Computed values

cobalt at the Σ5 [001](210) symmetrical tilt grain boundary in fcc iridium, areal solute density 1.21 atoms/nm²; r2SCAN meta-GGA (remark: this method missed its lab check); segregation energy from its most stable site in bulk Ir (negative if bound) (most stable site) -0.21 eV